Simulation summary

| Formula | Theory | Remark | Result |
|---|---|---|---|
| P63/mmc BN(0001) on R-3c AlF3(0001), fit 2 | r2SCAN+rVV10 | - | work of interfacial separation 0.238 J/m2; minimum atom–atom distance between film and substrate 2.78 angstrom; dipole-induced potential shift at the interface -0.0292 eV |
| Fm3̄m platinum(110) on top of Cmcm strontium pyrotantalate (010) | r2SCAN+rVV10 | this method failed a lab check: work of separation | work of interfacial separation 1.40 J/m2 |
| Fm3̄m lithium fluoride (100) on top of Cmcm strontium pyrotantalate (010) | r2SCAN+rVV10 | - | work of interfacial separation 0.490 J/m2; minimum atom–atom distance between film and substrate 2.07 angstrom; dipole-induced potential shift at the interface -0.558 eV |
| Fm3̄m calcium fluoride (110) on top of P4₂/mnm nickel fluoride (100) | r2SCAN+rVV10 | - | work of interfacial separation 0.661 J/m2; minimum atom–atom distance between film and substrate 1.88 angstrom; dipole-induced potential shift at the interface -1.48 eV |
| P6₃/mmc magnesium(0001) on top of P6₃/mcm pentatitanium trisilicide (0001) | r2SCAN+rVV10 | - | work of interfacial separation 1.85 J/m2; minimum atom–atom distance between film and substrate 2.62 angstrom; contact potential difference Φ(Mg) − Φ(Ti₅Si₃) -0.515 eV |
| Pm3̄n V₃Sn(100) on top of P2₁/m Zn₃Mo₂O₉(102̄) | r2SCAN+rVV10 | this method failed a lab check: work of separation | work of interfacial separation 2.03 J/m2 |
| Fm-3m NaCl(100) on Pa-3 PtP2(110), fit 2 | r2SCAN+rVV10 | - | work of interfacial separation 0.343 J/m2; minimum atom–atom distance between film and substrate 2.63 angstrom; dipole-induced potential shift at the interface -0.852 eV |
| F4̄3m zinc sulfide (111)A on top of Pnma barium disilicate (100) | r2SCAN+rVV10 | - | work of interfacial separation 0.490 J/m2; minimum atom–atom distance between film and substrate 2.01 angstrom; dipole-induced potential shift at the interface 2.21 eV |
| P2₁ HZO(102̄) [ferroelectric hafnia (210)] on top of P6₃mc zinc oxide (112̄0) | r2SCAN+rVV10 | - | work of interfacial separation 1.55 J/m2; minimum atom–atom distance between film and substrate 1.97 angstrom; dipole-induced potential shift at the interface 0.336 eV |
| Fm3̄m potassium telluride (111) on top of R3̄m barium orthovanadate (0001) | r2SCAN+rVV10 | - | work of interfacial separation 0.746 J/m2; minimum atom–atom distance between film and substrate 2.81 angstrom; dipole-induced potential shift at the interface 1.11 eV |
| ruthenium(0001) bonded to titanium nitride (110) | r2SCAN+rVV10 | - | work of separation (WoS) 4.17 J/m2; effective work of adhesion min(W_sep, 2γ_metal) 4.17 J/m2; equilibrium contact angle 73.4 deg; film–substrate separation 2.00 angstrom |
| P4/mmm TiAl(001) on Fm-3m Li3Sb(111), fit 3 | r2SCAN+rVV10 | this method failed a lab check: work of separation | work of interfacial separation 1.55 J/m2 |
| Fm3̄m sodium fluoride (100) on top of Fm3̄m lead selenide (100) | r2SCAN+rVV10 | - | work of interfacial separation 0.314 J/m2; minimum atom–atom distance between film and substrate 2.89 angstrom; dipole-induced potential shift at the interface -0.978 eV |
| Fm3̄m copper(111) on top of P4₂/mnm magnesium fluoride (110) | r2SCAN+rVV10 | this method failed a lab check: work of separation | work of interfacial separation 0.558 J/m2 |
| Pnnm calcium chloride (110) on top of P2₁/c arsenic triselenide (010), lattice match 2 | r2SCAN+rVV10 | - | work of interfacial separation 0.193 J/m2; minimum atom–atom distance between film and substrate 3.39 angstrom; dipole-induced potential shift at the interface 0.411 eV |
| Pm3̄m iron rhodium (100) on top of Fm3̄m magnesium oxide (100) | r2SCAN+rVV10 | this method failed a lab check: work of separation | work of interfacial separation 2.04 J/m2 |